DFT results

r²SCAN+rVV10 gives half-Heusler MgPtSn a theoretical band gap of 0.0 eV.
r2SCAN predicts that Hf3Ta2Co2 (C2/m) has a theoretical band gap of 0.0 eV.